Hf3Zn5 [Cmcm]
functional: ab initio molecular dynamics (r2SCAN, at a learned potential's melting point)
solid-phase volume Vs at the calculated Tm (AIMD): 17.70 Å3/atom

InPd₂Sr [P6₃/mmc]
functional: ab initio molecular dynamics (r2SCAN, at a learned potential's melting point)
solid-phase volume Vs at the calculated Tm (AIMD): 24.72 Å3/atom

InRu₂V [Fm3̄m], temperature: melting, phases: both
functional: ab initio molecular dynamics (r2SCAN, at a learned potential's melting point)
solid-phase volume Vs at the calculated Tm (AIMD): 15.40 Å3/atom

Rh₇Si₄Tb₃ [C2/m]
functional: ab initio molecular dynamics (r2SCAN, at a learned potential's melting point)
solid-phase volume Vs at the calculated Tm (AIMD): 17.07 Å3/atom